With hybrid DFT (HSE06), we obtain for trigonal TlScGeBr6 (space group P312, no. 149) (in the ScTlGeCl6 lattice) a calculated smallest direct gap of 3.320 eV.